DFT results

TaHf3Se7Te (#156), +3% uniaxial strain along [0001] | PBEsol | electronic density of states near the Fermi level (within about 0.4 eV) 0.286 states/eV per atom
SnCoCuPd (#156) | vdW-DF-C09 | average volume per atom 16 Å³ per atom
WSiC2 (#6), +0.5% uniaxial strain along [010] | PBE | longest Si–neighbour distance in the first coordination sphere 1.989 angstrom | mean ε_trans -0.139 %
NbPb2LaO6 (#38), -0.75% biaxial strain in the (001) plane | HSE06@PBE | calculated bandgap energy 3.9 eV
Pb2MgSe2Te (#44), +1.5% biaxial strain in the (010) plane | PBEsol | unit-cell edge length a 4.275 angstrom | lattice parameter b 6.148 angstrom | c-axis length 12.99 angstrom | mass per unit volume 7.045 g/cm³ | mean nearest-neighbor separation 2.924 angstrom | shortest Pb–neighbor distance in the first coordination shell 2.997 angstrom
TiZrPbSrO6 (#25), -1.5% uniaxial strain along [001] | PBE | hole effective mass (harmonic mean over directions) 0.590 m_e | energy difference ΔE with respect to the unstrained lattice 0.830 meV per atom | tension-positive uniaxial stress -1.151 GPa
Pb6SSe2Te3 (#12), +3.6% biaxial strain in the (001) plane | PBEsol | longest Se–neighbour distance in the first coordination sphere 3.105 angstrom | lattice strain perpendicular to the (001) planes -4.044 %
HfFe2BaO6 (#146), -3.6% biaxial strain in the (0001) plane | PBEsol | unit-cell edge length a 5.221 angstrom | c-axis length 14.73 angstrom | mass per unit volume 7.499 g/cm³ | mean nearest-neighbor separation 2.003 angstrom | shortest Ba–neighbor distance in the first coordination shell 2.568 angstrom | longest Ba–neighbour distance in the first coordination sphere 2.734 angstrom
Al3PAs2 (#156) | PBE+D3(BJ) | lowest ω_opt(Γ) (< 0 if imaginary) 67.20 cm⁻¹
Al2AsSb (#156), +1.5% uniaxial strain along [1-100] | PBE | energy difference ΔE with respect to the unstrained lattice 1.617 meV per atom | tension-positive uniaxial stress 1.305 GPa
ScMn2CrN (#123) | PBE (remark: doubtful) | formation energy per atom -0.3 eV per atom
WIr3O8 (Cmmm) | revPBE | average volume per atom 11 Å³ per atom
GaAs (#194) | r2SCAN (remark: doubtful) | electronic density of states near the Fermi level (within about 0.2 eV) 0.082 states/eV per atom
PbSe, atomically thin sheet | PBE | average in-plane Young's modulus of the sheet 18.01 N/m
Au3RbSe2 (#164), +3.6% biaxial strain in the (0001) plane, other dimensions held | revPBE | me* 0.39 m_e
Al2PAs (#160), +1.2% biaxial strain in the (0001) plane | HSE06@PBE | calculated bandgap energy 2.1 eV